First-principles data

With ωB97M-V/C-PCM//B3LYP-D4, we obtain for the breaking of the Si-Si dimer bond of SiF-Si by HF2⁻ in aqueous solution (silicon modeled as a nine-atom Si(100) cage, terminated with H) (3 additional explicit water molecules, 1 M etchant, associative mechanism) (remark: this method missed its lab check) a Gibbs energy of the reactant complex relative to the separated reactants (25 °C) of 36.4 kJ/mol, a Gibbs energy of the first transition state relative to the separated reactants (Si-F forms, 25 °C) of 44.2 kJ/mol, a Gibbs energy of the first intermediate relative to the separated reactants (adduct, 25 °C) of 33.2 kJ/mol, a Gibbs energy of the second transition state relative to the separated reactants (Si-Si breaks, 25 °C) of 40.0 kJ/mol, a Gibbs energy of the second intermediate relative to the separated reactants (with the bond broken and a new group on the center, 25 °C) of 33.7 kJ/mol and a Gibbs energy of the third transition state relative to the separated reactants (Si-O forms and 2 H transfers, 25 °C) of 56.1 kJ/mol.